Computed values

Calculations on Si$_2$N$_2$O (disilicon dinitride oxide) (Cmc2$_1$, orthorhombic) (sinoite structure, axes c < b < a, in tension along [100], other stresses relaxed) with DFT-r2SCAN yield a Si-O bond length (most elongated bond of this type) under a tensile strain of 12.5% of 1.707 Å, a Si-O bond length (most elongated bond of this type) under a tensile strain of 15% of 1.729 Å, a Si-O bond length (most elongated bond of this type) under a tensile strain of 17.5% of 1.753 Å, a Si-O bond length (most elongated bond of this type) under a tensile strain of 20% of 1.776 Å, a Si-O bond length (most elongated bond of this type) under a tensile strain of 22.5% of 1.802 Å and a Si-O bond length (most elongated bond of this type) under a tensile strain of 25% of 1.826 Å.